Calculated properties

According to PBEsol, Ta6Al7 (R-3m) has a density of states N(E) averaged over approximately EF ± 0.4 eV of 0.589 states/eV per atom.

According to HSE03, the B_i^× defect in Hf2AgCu (P4mm, tetragonal) (periodic cell with 32 atoms) has a density of states N(E) averaged over approximately EF ± 0.4 eV of 0.391 states/eV per atom.

According to r²SCAN, Pt5InBi (P4/mmm, tetragonal) has a density of states N(E) averaged over approximately EF ± 0.4 eV of 0.361 states/eV per atom.

According to r²SCAN, CaAuAl (P4/nmm) has a density of states N(E) averaged over approximately EF ± 0.4 eV of 0.426 states/eV per atom.